r2SCAN ΔSCF on r2SCAN+rVV10 geometries predicts that a surface Co atom (bonded to 7 Si, and to Ti of the adsorbate; 0.5 Å below the adsorbate-free surface's top heavy atom) beside intact adsorbed TiF4 on bare CoSi2(111), ending in a Si-Co-Si trilayer (coverage 0.91 per nm²) (remark: its lab check passed, but had no case like this) has a core-level Co 2p3/2 binding-energy shift (relative to the substrate's own line) of 0.23 eV, an initial-state part of the Co 2p3/2 shift (relative to the substrate's own line) of 0.31 eV and a final-state (screening) part of the Co 2p3/2 shift (relative to the substrate's own line) of -0.08 eV.

RPBE ΔSCF on r2SCAN+rVV10 geometries predicts that a surface Co atom (bonded to 9 Co, and to Cl and Mo of the adsorbate; 0.1 Å above the adsorbate-free surface's top heavy atom; one of 4 alike) beside intact adsorbed MoCl5 on pristine cobalt (0001) substrate (at a coverage of 1.19/nm²) (remark: its lab check passed, but had no case like this; at best metastable, as a reacted form is lower; about the mean of a spin-split line) has a core-level Co 2p3/2 binding-energy shift (relative to the substrate's own line) of -0.18 eV.